CCSD(T)//ωB97X-D3(BJ) run on oxidative addition RhH(CO)3(g) + Si2H6(g) → RhH(SiH3)2(CO)3(g) (remark: the same calculation in ωB97M-V missed its lab check on transition metals' reaction enthalpies) finished: reaction enthalpy at 298 K = -105.6 kJ/mol
CCSD(T)//ωB97X-D3(BJ) run on gas-phase reaction Si(OCH3)4 + PH3 → CH3OSi(OCH3)(PH2)OCH3 + CH3OH finished: reaction enthalpy at 298 K = 107.9 kJ/mol
PBE0-D3(BJ)//ωB97X-D3(BJ) run on the gas-phase ligand exchange TaH(CH3)3Cl + AlH3 → TaH2(CH3)3 + AlH2Cl (remark: not checked against measurements) finished: reaction enthalpy at 298 K = 15.9 kJ/mol
PBE0-D3(BJ)//ωB97X-D3(BJ) run on gas-phase ligand-exchange reaction PtCl2(CO)2 + GeH4 → PtHCl(CO)2 + GeH3Cl (remark: not checked against measurements) finished: reaction enthalpy at 298 K = -41.1 kJ/mol
CCSD(T)//ωB97X-D3(BJ) run on the gas-phase ligand exchange SnHCl3 + BH3 → SnH2Cl2 + BH2Cl (remark: not checked against measurements) finished: reaction enthalpy at 298 K = -17.8 kJ/mol
PBE0-D3(BJ)//ωB97X-D3(BJ) run on gas-phase abstraction Pt(CH3)3Cp + O → Pt(CH2)(CH3)2Cp + OH (remark: the same calculation in ωB97M-V missed its lab check on transition metals' reaction enthalpies) finished: reaction enthalpy at 298 K = -20.1 kJ/mol
r2SCAN-D4//ωB97X-D3(BJ) run on gas-phase oxidative addition Pt(CH3)2(cod) + HBr → PtH(CH3)2(cod)Br, cod: 1,5-cyclooctadiene (remark: the same calculation in ωB97M-V missed its lab check on transition metals' reaction enthalpies; the path may end in a higher isomer of the product) finished: reaction enthalpy at 298 K = -33.1 kJ/mol
PW6B95-D3(BJ)//ωB97X-D3(BJ) run on gas-phase ligand exchange Ru(CH3)Cp(CO)2 + SiH3N(CH3)2 → Ru(N(CH3)2)Cp(CO)2 + SiH3CH3 (remark: not checked against measurements) finished: reaction enthalpy at 298 K = 62.0 kJ/mol
ωB97M-V//ωB97X-D3(BJ) run on gas-phase protolysis Pt(CH3)3Cp + HI → Pt(CH3)2CpI + CH4 (remark: this method missed its lab check on transition metals' reaction enthalpies) finished: reaction enthalpy at 298 K = -114.3 kJ/mol, Gibbs energy of reaction at 100 °C and 1 bar = -105.9 kJ/mol, Gibbs energy of reaction at 200 °C and 1 bar = -103.7 kJ/mol, Gibbs energy of reaction at 300 °C and 1 bar = -101.5 kJ/mol, Gibbs energy of reaction at 400 °C and 1 bar = -99.2 kJ/mol
ωB97M-V//ωB97X-D3(BJ) run on gas-phase oxidative addition Ru(dmbd)(CO)2 + GeH4 → RuH(GeH3)(dmbd)(CO)2, dmbd: 2,3-dimethylbutadiene (remark: this method missed its lab check on transition metals' reaction enthalpies; the bond is only partly broken in the product) finished: reaction enthalpy at 298 K = -112.4 kJ/mol, Gibbs energy of reaction at 100 °C and 1 bar = -50.9 kJ/mol, Gibbs energy of reaction at 200 °C and 1 bar = -34.6 kJ/mol, Gibbs energy of reaction at 300 °C and 1 bar = -18.5 kJ/mol, Gibbs energy of reaction at 400 °C and 1 bar = -2.7 kJ/mol
PW6B95-D3(BJ)//ωB97X-D3(BJ) run on gas-phase ligand-exchange reaction GaH2F + SiH4 → GaH3 + SiH3F (remark: not checked against measurements) finished: reaction enthalpy at 298 K = -19.8 kJ/mol
r2SCAN-D4//ωB97X-D3(BJ) run on the gas-phase protolysis SiH3N(CH3)2 + H2O2 → SiH3OOH + HN(CH3)2 finished: reaction enthalpy at 298 K = -34.4 kJ/mol
r2SCAN-D4//ωB97X-D3(BJ) run on abstraction reaction B(CH3)3 + NH2 → B(CH2)(CH3)2 + NH3 in the gas phase finished: reaction enthalpy at 298 K = -44.0 kJ/mol
PBE0-D3(BJ)//ωB97X-D3(BJ) run on gas-phase abstraction Mo((CH3)3CN)2Cl2 + SiH3 → Mo((CH3)3CN)2Cl + SiH3Cl (remark: the same calculation in ωB97M-V missed its lab check on transition metals' reaction enthalpies) finished: reaction enthalpy at 298 K = -35.8 kJ/mol
r2SCAN-D4//ωB97X-D3(BJ) run on the gas-phase protolysis BCl2OCH3 + CH3OH → BCl(OCH3)2 + HCl finished: reaction enthalpy at 298 K = -53.8 kJ/mol
PW6B95-D3(BJ)//ωB97X-D3(BJ) run on the gas-phase protolysis Ti(N(CH3)2)2Cl2 + CH3OH → Ti(N(CH3)2)2(CH3O)Cl + HCl (remark: the same calculation in ωB97M-V missed its lab check on transition metals' reaction enthalpies) finished: reaction enthalpy at 298 K = 19.4 kJ/mol
CCSD(T)//ωB97X-D3(BJ) run on the gas-phase addition MoOCl3 + BCl3 → Mo(BCl2O)Cl4 (remark: not checked against measurements) finished: reaction enthalpy at 298 K = -14.5 kJ/mol
CCSD(T)//ωB97X-D3(BJ) run on gas-phase reaction AlH(CH3)F + HF → AlHF2 + CH4 finished: reaction enthalpy at 298 K = -185.8 kJ/mol
PBE0-D3(BJ)//ωB97X-D3(BJ) run on gas-phase reaction MoF6 + CH3SH → Mo(CH3S)F5 + HF (remark: the same calculation in ωB97M-V missed its lab check on transition metals' reaction enthalpies) finished: reaction enthalpy at 298 K = 19.4 kJ/mol
CCSD(T)//ωB97X-D3(BJ) run on gas-phase protolysis SiCl(CH3)3 + CH3C(O)OH → SiCl(CH3)2(OC(CH3)(O)) + CH4 finished: reaction enthalpy at 298 K = -101.3 kJ/mol
r2SCAN-D4//ωB97X-D3(BJ) run on gas-phase oxidative addition Ir(hfac)(CO)2 + N2H4 → Ir(hfac)(NH2)2(CO)2, hfac: hexafluoroacetylacetonate (remark: the same calculation in ωB97M-V missed its lab check on transition metals' reaction enthalpies) finished: reaction enthalpy at 298 K = -53.2 kJ/mol
PBE0-D3(BJ)//ωB97X-D3(BJ) run on the gas-phase protolysis WCl5 + PH3 → W(PH2)Cl4 + HCl (remark: the same calculation in ωB97M-V missed its lab check on transition metals' reaction enthalpies; strong spin-orbit coupling is left out) finished: reaction enthalpy at 298 K = 25.3 kJ/mol
r2SCAN-D4//ωB97X-D3(BJ) run on gas-phase insertion Pt(CH3)3Cp + SiHCl → Pt(SiHClCH3)(CH3)2Cp (remark: the same calculation in ωB97M-V missed its lab check on transition metals' reaction enthalpies) finished: reaction enthalpy at 298 K = -347.6 kJ/mol
ωB97M-V//ωB97X-D3(BJ) run on the gas-phase ligand exchange SiH2F2 + SiH4 → SiH3F + SiH3F (remark: not checked against measurements) finished: reaction enthalpy at 298 K = 27.4 kJ/mol, Gibbs energy of reaction at 100 °C and 1 bar = 23.7 kJ/mol, Gibbs energy of reaction at 200 °C and 1 bar = 22.8 kJ/mol, Gibbs energy of reaction at 300 °C and 1 bar = 21.9 kJ/mol, Gibbs energy of reaction at 400 °C and 1 bar = 21.1 kJ/mol